Calculations on tetragonal ZnPdPtZr in I4̄m2, tetragonal with PET-OMat-S (machine-learned potential) (remark: without LO-TO splitting) yield a highest Γ-point phonon frequency of 200 cm-1.
Calculations on trigonal tellurium (Te) in P3₁21, trigonal (+1% axial strain in the [0001] direction) with PBEsol (remark: doubtful: it relaxed to a cell whose proportions differ from the given one's by over 8%) yield a strain-induced change in total energy of 0.548 meV atom⁻¹ and an axial stress under uniaxial loading (tensile positive) of 0.562 GPa.
Calculations on rhombohedral NiFe₂Pt in R3̄m, rhombohedral with PBEsol yield an atomic volume of 12.3 Å³/atom.
With PET-OMat-S (machine-learned potential), we obtain for GaMn₂C MAX phase in P6₃/mmc, hexagonal a K_0 of 156 GPa.
Calculations on Rh10SnPb in C2/m (-2% uniaxial strain along [100]) with r2SCAN yield an atomic volume of 14.8 Å³/atom.
Calculations on trigonal NbTiP₂ in P3̄m1, trigonal (using the TiWP₂ cell parameters) with MACE-MPA-0 (machine-learned potential) yield a lowest optical phonon frequency at Γ (imaginary shown as negative) of 216.7 cm-1.
Calculations on Mo2CGe in R3m (on the lattice of V2CGe) with PBEsol yield a basal-plane ρ_e-ph at 300 K of 30.34 μΩ·cm, a c-axis electron-phonon resistivity at 300 K of 40.30 μΩ·cm, an EPC constant λ of 1.124 and an electronic mean free path at T = 300 K of 2.837 nm.
Calculations on K2YO6I in Fm-3m (+3% biaxial strain in the (001) plane, other dimensions held) with LDA yield a strain-induced change in total energy of 23.60 meV atom⁻¹ and an average in-plane stress (tensile positive) of 8.327 GPa.